trigonal DySi3O (P-3m1, No. 164) by hybrid DFT (HSE06) (remark: 4f levels left out) => calculated energy band gap 1.16 eV
trigonal NaAgPa2N4 (P-3m1, No. 164) by hybrid DFT (HSE06) (remark: without LO-TO splitting) => maximum zone-center phonon frequency (no LO-TO splitting) 652 1/cm